First-principles data

compound  space group  case  functional  remark  result
Ge  -  Ba_Ge defect  r2SCAN with HSE06 band edges  an unsure finite-size correction; not converged with the cell's size; a charge may not be stable; unreliable, as a larger cell changes the relaxation energy greatly; this method missed its lab check on levels  mean phonon energy ħω for electron capture at q = 0 19 meV
zinc-blende GeSi  F-43m  Fe on Ge's site  r2SCAN with HSE06 band edges  unreliable, as a larger cell changes the relaxation energy greatly; this method missed its lab check on levels  average phonon energy ⟨ħω⟩ for hole trapping at a defect of charge -1 31 meV